Computed values

r2SCAN+rVV10 run on Ag5Fe4 (I4/mmm, tetragonal), on the lattice of Fe4Pt5 finished: density of states within about 0.2 eV of the Fermi level = 0.400 states/eV per atom, spin polarisation near the Fermi level = -38.81 %, largest spin moment on one atom = 2.875 μB
DFT-r2SCAN run on SrBaS2O8 (R-3, rhombohedral), at 15 GPa finished: lowest optical phonon at the zone centre (negative if imaginary) = -74.19 cm⁻¹
B3LYP+SOC run on stannite CdCu2SiTe4 (I-42m, tetragonal), +0.5% biaxial strain in the (001) plane finished: calculated smallest direct gap = 1.122 eV, energy relative to the unstrained cell = 0.264 meV/atom, mean in-plane stress, positive in tension = 0.289 GPa
DFT-HSE06 run on AlTa (Immm, orthorhombic) finished: density of states within about 0.2 eV of the Fermi level = 0.461 states/eV per atom, mean Fermi velocity = 6.209 10⁵ m/s